Simulation summary

| compound | case | functional | remark | TS energy shift, covered minus clean surface, gas-referenced [eV] |
|---|---|---|---|---|
| formation of 2 H* from surface-bound H2 on the (111) facet of Rh with an adlayer of 2.5 acetylacetonate ligands per nm² | 1.57 nm² cell, acac: acetylacetonate | optB88-vdW//rev-vdW-DF2 | the same calculation in rev-vdW-DF2 missed its lab check on clean surfaces' barriers; the clean surface's cell may differ in width | 0.14 |
| reaction Ru(cymene)(chd)* → Ru(cyclo[CH2CHCHCHCHCH])(cymene)* + H* on Ru(0001) precovered with 5.7 NH per nm² | 1.59 nm² cell, chd: 1,3-cyclohexadiene, cymene: p-cymene | optB88-vdW//rev-vdW-DF2 | the same calculation in rev-vdW-DF2 missed its lab check on clean surfaces' barriers; it binds differently on the clean surface | 0.66 |
| the reaction MoO2Cl2* + H* → MoO2Cl* + HCl* on Mo(110) precovered with 10.7 H per nm² | 1.12 nm² cell | RPBE//rev-vdW-DF2 | only an estimate, as no saddle converged; the clean surface's value is doubtful | 0.57 |
| reaction Ni(iPr-dad)2* → Ni(CH3CH(CH3)NCHCHNC(CH3)CH3)(iPr-dad)* + H* on Al/Ni-terminated NiAl(110) precovered with 12.2 Al per nm² | 1.64 nm² cell, iPr-dad: 1,4-diisopropyl-1,4-diazabutadiene | r2SCAN+rVV10//rev-vdW-DF2 | the same calculation in rev-vdW-DF2 missed its lab check on clean surfaces' barriers; it binds differently on the clean surface | 0.06 |
| formation of NH2* and H* from NH3* on the Ir(111) slab with EtCp preadsorbed at a surface density of 1.9 nm⁻² | 1.61 nm² cell | rev-vdW-DF2 | this method missed its lab check on clean surfaces' barriers; the clean surface's cell may differ in width | 0.27 |